DFT results

r2SCAN run on rhombohedral Nb2WCo9 (space group R3m) finished: DOS within ~0.4 eV of E_F = 0.821 states/eV per atom
rev-vdW-DF2 run on L12 AuCu3 (space group Pm-3m), Ta substituting for Cu, 1 in 24 finished: DOS within ~0.4 eV of E_F = 0.384 states/eV per atom
mBEEF run on MnRuCoSi (space group F-43m) finished: DOS within ~0.4 eV of E_F = 0.538 states/eV per atom, DOS spin polarization near E_F = 82.74 %, max. atomic spin moment m_s = 3.157 Bohr magnetons
r2SCAN run on hexagonal LaAg3Al2 (space group P6/mmm), In_Al defect, sublattice concentration 1/12 finished: DOS within ~0.4 eV of E_F = 0.536 states/eV per atom
BEEF-vdW run on orthorhombic VMo2 (space group Cmcm) finished: DOS within ~0.4 eV of E_F = 0.615 states/eV per atom
HSE06 run on monoclinic La6Sb5Se (space group C2/m) (remark: doubtful) finished: DOS within ~0.4 eV of E_F = 0.196 states/eV per atom
mBEEF run on 1T-SiTe2 (remark: doubtful) finished: DOS within ~0.4 eV of E_F = 0.325 states/eV per atom
r2SCAN+D3(BJ) run on monoclinic ZrVSe4 (space group P2/m) finished: DOS within ~0.4 eV of E_F = 0.436 states/eV per atom, DOS spin polarization near E_F = 70.48 %, max. atomic spin moment m_s = 1.454 Bohr magnetons